DFT results

Compound; Symmetry; System; Method; Result
MgMnTe2; P-4m2; temperature: 300; Boltzmann equation in PET-OMat, on a structure that the potential relaxed and DFT didn't; "mean ratio of phonon linewidth to phonon frequency at room temperature from the Boltzmann equation with MLIP force constants 1.13 %; relative weight of the Wigner coherence term in κ_lat at room temperature (BTE with an ML interatomic potential) 0.40 %; fraction of the scattering of heat-carrying phonons arising from four-phonon (4ph) processes at room temperature in a Boltzmann transport calculation with a machine learning interatomic potential (MLIP) 31.5 %; thermal-conductivity-weighted median phonon mean free path at room temperature from the BTE with a machine-learning interatomic potential 233.8 nm"
Y2GaP; Cmcm; temperature: 300; Boltzmann equation in PET-MAD, on a structure that the potential relaxed and DFT didn't; "mean ratio of phonon linewidth to phonon frequency at room temperature from the Boltzmann equation with MLIP force constants 0.90 %; relative weight of the Wigner coherence term in κ_lat at room temperature (BTE with an ML interatomic potential) 1.00 %; fraction of the scattering of heat-carrying phonons arising from four-phonon (4ph) processes at room temperature in a Boltzmann transport calculation with a machine learning interatomic potential (MLIP) 10.0 %; thermal-conductivity-weighted median phonon mean free path at room temperature from the BTE with a machine-learning interatomic potential 34.2 nm"
Nb4BaO10; P1; temperature: 300; Boltzmann equation in PET-MAD, on a structure that the potential relaxed and DFT didn't; "mean ratio of phonon linewidth to phonon frequency at room temperature from the Boltzmann equation with MLIP force constants 3.05 %; relative weight of the Wigner coherence term in κ_lat at room temperature (BTE with an ML interatomic potential) 15.49 %; fraction of the scattering of heat-carrying phonons arising from four-phonon (4ph) processes at room temperature in a Boltzmann transport calculation with a machine learning interatomic potential (MLIP) 9.4 %; thermal-conductivity-weighted median phonon mean free path at room temperature from the BTE with a machine-learning interatomic potential 9.0 nm"
VAg3O4; C2/c; temperature: 300; Boltzmann equation in PET-MAD, on a structure that the potential relaxed and DFT didn't; mean ratio of phonon linewidth to phonon frequency at room temperature from the Boltzmann equation with MLIP force constants 14.90 %
Bi8Te3; R-3m; temperature: 300; Boltzmann equation in PET-OMAD, on a structure that the potential relaxed and DFT didn't; "mean ratio of phonon linewidth to phonon frequency at room temperature from the Boltzmann equation with MLIP force constants 2.32 %; relative weight of the Wigner coherence term in κ_lat at room temperature (BTE with an ML interatomic potential) 11.84 %; fraction of the scattering of heat-carrying phonons arising from four-phonon (4ph) processes at room temperature in a Boltzmann transport calculation with a machine learning interatomic potential (MLIP) 17.6 %; thermal-conductivity-weighted median phonon mean free path at room temperature from the BTE with a machine-learning interatomic potential 15.0 nm"
CrCuO4; P-1; temperature: 300; Boltzmann equation in PET-OMat, on a structure that the potential relaxed and DFT didn't; "mean ratio of phonon linewidth to phonon frequency at room temperature from the Boltzmann equation with MLIP force constants 4.07 %; relative weight of the Wigner coherence term in κ_lat at room temperature (BTE with an ML interatomic potential) 10.74 %; fraction of the scattering of heat-carrying phonons arising from four-phonon (4ph) processes at room temperature in a Boltzmann transport calculation with a machine learning interatomic potential (MLIP) 20.7 %; thermal-conductivity-weighted median phonon mean free path at room temperature from the BTE with a machine-learning interatomic potential 16.8 nm"
Gd3InO6; Ia-3; temperature: 300; Boltzmann equation in PET-OMat, on a structure that the potential relaxed and DFT didn't; "mean ratio of phonon linewidth to phonon frequency at room temperature from the Boltzmann equation with MLIP force constants 2.87 %; relative weight of the Wigner coherence term in κ_lat at room temperature (BTE with an ML interatomic potential) 11.71 %; fraction of the scattering of heat-carrying phonons arising from four-phonon (4ph) processes at room temperature in a Boltzmann transport calculation with a machine learning interatomic potential (MLIP) 3.4 %; thermal-conductivity-weighted median phonon mean free path at room temperature from the BTE with a machine-learning interatomic potential 69.8 nm"
AuLa4Te3; Cmmm; temperature: 300; Boltzmann equation in PET-OMat, on a structure that the potential relaxed and DFT didn't; "mean ratio of phonon linewidth to phonon frequency at room temperature from the Boltzmann equation with MLIP force constants 1.19 %; relative weight of the Wigner coherence term in κ_lat at room temperature (BTE with an ML interatomic potential) 3.64 %; fraction of the scattering of heat-carrying phonons arising from four-phonon (4ph) processes at room temperature in a Boltzmann transport calculation with a machine learning interatomic potential (MLIP) 14.9 %; thermal-conductivity-weighted median phonon mean free path at room temperature from the BTE with a machine-learning interatomic potential 26.2 nm"
β-VTeO4; P21/c; temperature: 300; Boltzmann equation in PET-OMat, on a structure that the potential relaxed and DFT didn't; "mean ratio of phonon linewidth to phonon frequency at room temperature from the Boltzmann equation with MLIP force constants 2.31 %; relative weight of the Wigner coherence term in κ_lat at room temperature (BTE with an ML interatomic potential) 11.94 %; fraction of the scattering of heat-carrying phonons arising from four-phonon (4ph) processes at room temperature in a Boltzmann transport calculation with a machine learning interatomic potential (MLIP) 8.5 %; thermal-conductivity-weighted median phonon mean free path at room temperature from the BTE with a machine-learning interatomic potential 15.9 nm"
Sn4GeTe4Se; R3m; temperature: 300; Boltzmann equation in PET-MAD, on a structure that the potential relaxed and DFT didn't; mean ratio of phonon linewidth to phonon frequency at room temperature from the Boltzmann equation with MLIP force constants 8.90 %
SrV2O5; Pmmn; temperature: 300; Boltzmann equation in PET-OMat, on a structure that the potential relaxed and DFT didn't; "mean ratio of phonon linewidth to phonon frequency at room temperature from the Boltzmann equation with MLIP force constants 1.77 %; relative weight of the Wigner coherence term in κ_lat at room temperature (BTE with an ML interatomic potential) 4.72 %; fraction of the scattering of heat-carrying phonons arising from four-phonon (4ph) processes at room temperature in a Boltzmann transport calculation with a machine learning interatomic potential (MLIP) 6.6 %; thermal-conductivity-weighted median phonon mean free path at room temperature from the BTE with a machine-learning interatomic potential 18.2 nm"
V4MgO10; P-1; temperature: 300; Boltzmann equation in PET-OMat, on a structure that the potential relaxed and DFT didn't; "mean ratio of phonon linewidth to phonon frequency at room temperature from the Boltzmann equation with MLIP force constants 2.20 %; relative weight of the Wigner coherence term in κ_lat at room temperature (BTE with an ML interatomic potential) 7.00 %; fraction of the scattering of heat-carrying phonons arising from four-phonon (4ph) processes at room temperature in a Boltzmann transport calculation with a machine learning interatomic potential (MLIP) 5.0 %; thermal-conductivity-weighted median phonon mean free path at room temperature from the BTE with a machine-learning interatomic potential 35.9 nm"
Mg2GaCr3S8; R-3m; temperature: 300; Boltzmann equation in PET-OMat, on a structure that the potential relaxed and DFT didn't; "mean ratio of phonon linewidth to phonon frequency at room temperature from the Boltzmann equation with MLIP force constants 1.09 %; relative weight of the Wigner coherence term in κ_lat at room temperature (BTE with an ML interatomic potential) 3.99 %; fraction of the scattering of heat-carrying phonons arising from four-phonon (4ph) processes at room temperature in a Boltzmann transport calculation with a machine learning interatomic potential (MLIP) 5.5 %; thermal-conductivity-weighted median phonon mean free path at room temperature from the BTE with a machine-learning interatomic potential 84.2 nm"
TlIn5S6; P21/m; temperature: 300; Boltzmann equation in PET-MAD, on a structure that the potential relaxed and DFT didn't; mean ratio of phonon linewidth to phonon frequency at room temperature from the Boltzmann equation with MLIP force constants 12.40 %
La2PbTe4; I-42d; temperature: 300; Boltzmann equation in PET-MAD, on a structure that the potential relaxed and DFT didn't; mean ratio of phonon linewidth to phonon frequency at room temperature from the Boltzmann equation with MLIP force constants 10.55 %
SnCdCu2Se3S; Cm; temperature: 300; Boltzmann equation in PET-MAD, on a structure that the potential relaxed and DFT didn't; "mean ratio of phonon linewidth to phonon frequency at room temperature from the Boltzmann equation with MLIP force constants 4.26 %; relative weight of the Wigner coherence term in κ_lat at room temperature (BTE with an ML interatomic potential) 2.34 %; fraction of the scattering of heat-carrying phonons arising from four-phonon (4ph) processes at room temperature in a Boltzmann transport calculation with a machine learning interatomic potential (MLIP) 20.3 %; thermal-conductivity-weighted median phonon mean free path at room temperature from the BTE with a machine-learning interatomic potential 156.6 nm"
calcite-type VBO3; -; temperature: 300, grain: 50; Boltzmann equation in PET-OMat, on a structure that the potential relaxed and DFT didn't; "mean ratio of phonon linewidth to phonon frequency at room temperature from the Boltzmann equation with MLIP force constants 0.64 %; relative weight of the Wigner coherence term in κ_lat at room temperature (BTE with an ML interatomic potential) 1.63 %; fraction of the scattering of heat-carrying phonons arising from four-phonon (4ph) processes at room temperature in a Boltzmann transport calculation with a machine learning interatomic potential (MLIP) 4.3 %; thermal-conductivity-weighted median phonon mean free path at room temperature from the BTE with a machine-learning interatomic potential 39.6 nm"
Sb2TeSe2; R-3m; temperature: 300; Boltzmann equation in PET-MAD, on a structure that the potential relaxed and DFT didn't; mean ratio of phonon linewidth to phonon frequency at room temperature from the Boltzmann equation with MLIP force constants 13.94 %
CoLaN3; C2/m; temperature: 300; Boltzmann equation in PET-OMat, on a structure that the potential relaxed and DFT didn't; mean ratio of phonon linewidth to phonon frequency at room temperature from the Boltzmann equation with MLIP force constants 8.21 %
CoCuAg2O4; P2/m; temperature: 300; Boltzmann equation in PET-OMat, on a structure that the potential relaxed and DFT didn't; "mean ratio of phonon linewidth to phonon frequency at room temperature from the Boltzmann equation with MLIP force constants 0.96 %; relative weight of the Wigner coherence term in κ_lat at room temperature (BTE with an ML interatomic potential) 0.93 %; fraction of the scattering of heat-carrying phonons arising from four-phonon (4ph) processes at room temperature in a Boltzmann transport calculation with a machine learning interatomic potential (MLIP) 11.9 %; thermal-conductivity-weighted median phonon mean free path at room temperature from the BTE with a machine-learning interatomic potential 39.2 nm"
InZn2AgPo4; I-42m; temperature: 300; Boltzmann equation in PET-MAD, on a structure that the potential relaxed and DFT didn't; "mean ratio of phonon linewidth to phonon frequency at room temperature from the Boltzmann equation with MLIP force constants 1.40 %; relative weight of the Wigner coherence term in κ_lat at room temperature (BTE with an ML interatomic potential) 1.00 %; fraction of the scattering of heat-carrying phonons arising from four-phonon (4ph) processes at room temperature in a Boltzmann transport calculation with a machine learning interatomic potential (MLIP) 22.0 %; thermal-conductivity-weighted median phonon mean free path at room temperature from the BTE with a machine-learning interatomic potential 128.1 nm"
Mn7(PO4)6; P-1; temperature: 300; Boltzmann equation in PET-OMat, on a structure that the potential relaxed and DFT didn't; "mean ratio of phonon linewidth to phonon frequency at room temperature from the Boltzmann equation with MLIP force constants 5.70 %; relative weight of the Wigner coherence term in κ_lat at room temperature (BTE with an ML interatomic potential) 50.87 %; fraction of the scattering of heat-carrying phonons arising from four-phonon (4ph) processes at room temperature in a Boltzmann transport calculation with a machine learning interatomic potential (MLIP) 11.6 %; thermal-conductivity-weighted median phonon mean free path at room temperature from the BTE with a machine-learning interatomic potential 1.6 nm"
GaFeMnO4; Imma; temperature: 300; Boltzmann equation in PET-OMat, on a structure that the potential relaxed and DFT didn't; "mean ratio of phonon linewidth to phonon frequency at room temperature from the Boltzmann equation with MLIP force constants 2.13 %; relative weight of the Wigner coherence term in κ_lat at room temperature (BTE with an ML interatomic potential) 4.02 %; fraction of the scattering of heat-carrying phonons arising from four-phonon (4ph) processes at room temperature in a Boltzmann transport calculation with a machine learning interatomic potential (MLIP) 3.4 %; thermal-conductivity-weighted median phonon mean free path at room temperature from the BTE with a machine-learning interatomic potential 82.4 nm"
Rh2Mn2MgO8; Imm2; temperature: 300, grain: 20; Boltzmann equation in PET-OMat, on a structure that the potential relaxed and DFT didn't; "mean ratio of phonon linewidth to phonon frequency at room temperature from the Boltzmann equation with MLIP force constants 0.98 %; relative weight of the Wigner coherence term in κ_lat at room temperature (BTE with an ML interatomic potential) 1.72 %; fraction of the scattering of heat-carrying phonons arising from four-phonon (4ph) processes at room temperature in a Boltzmann transport calculation with a machine learning interatomic potential (MLIP) 2.0 %; thermal-conductivity-weighted median phonon mean free path at room temperature from the BTE with a machine-learning interatomic potential 59.6 nm"
HgS; P6_3mc; temperature: 300; Boltzmann equation in PET-MAD, on a structure that the potential relaxed and DFT didn't; mean ratio of phonon linewidth to phonon frequency at room temperature from the Boltzmann equation with MLIP force constants 11.32 %
K3GeTe3; P2_1/c; temperature: 300; Boltzmann equation in PET-MAD, on a structure that the potential relaxed and DFT didn't; mean ratio of phonon linewidth to phonon frequency at room temperature from the Boltzmann equation with MLIP force constants 8.50 %
Pt2Y6C; C2/m; temperature: 300; Boltzmann equation in PET-OMat, on a structure that the potential relaxed and DFT didn't; "mean ratio of phonon linewidth to phonon frequency at room temperature from the Boltzmann equation with MLIP force constants 2.90 %; relative weight of the Wigner coherence term in κ_lat at room temperature (BTE with an ML interatomic potential) 8.54 %; fraction of the scattering of heat-carrying phonons arising from four-phonon (4ph) processes at room temperature in a Boltzmann transport calculation with a machine learning interatomic potential (MLIP) 5.6 %; thermal-conductivity-weighted median phonon mean free path at room temperature from the BTE with a machine-learning interatomic potential 15.5 nm"
Ag2TeS3; Cc; temperature: 300; Boltzmann equation in PET-MAD, on a structure that the potential relaxed and DFT didn't; mean ratio of phonon linewidth to phonon frequency at room temperature from the Boltzmann equation with MLIP force constants 13.42 %
Sn2Te3; R-3m; temperature: 300; Boltzmann equation in PET-OMAD, on a structure that the potential relaxed and DFT didn't; "mean ratio of phonon linewidth to phonon frequency at room temperature from the Boltzmann equation with MLIP force constants 2.46 %; relative weight of the Wigner coherence term in κ_lat at room temperature (BTE with an ML interatomic potential) 6.51 %; fraction of the scattering of heat-carrying phonons arising from four-phonon (4ph) processes at room temperature in a Boltzmann transport calculation with a machine learning interatomic potential (MLIP) 12.5 %; thermal-conductivity-weighted median phonon mean free path at room temperature from the BTE with a machine-learning interatomic potential 11.0 nm"
SnHgAs2; I-42d; temperature: 300, grain: 20; Boltzmann equation in PET-MAD, on a structure that the potential relaxed and DFT didn't; "mean ratio of phonon linewidth to phonon frequency at room temperature from the Boltzmann equation with MLIP force constants 1.42 %; relative weight of the Wigner coherence term in κ_lat at room temperature (BTE with an ML interatomic potential) 2.79 %; fraction of the scattering of heat-carrying phonons arising from four-phonon (4ph) processes at room temperature in a Boltzmann transport calculation with a machine learning interatomic potential (MLIP) 28.6 %; thermal-conductivity-weighted median phonon mean free path at room temperature from the BTE with a machine-learning interatomic potential 98.9 nm"
ZnCa4O5; I4; temperature: 300; Boltzmann equation in PET-MAD, on a structure that the potential relaxed and DFT didn't; mean ratio of phonon linewidth to phonon frequency at room temperature from the Boltzmann equation with MLIP force constants 18.75 %
GaNaH4; Cmcm; temperature: 300; Boltzmann equation in PET-OMat, on a structure that the potential relaxed and DFT didn't; mean ratio of phonon linewidth to phonon frequency at room temperature from the Boltzmann equation with MLIP force constants 17.60 %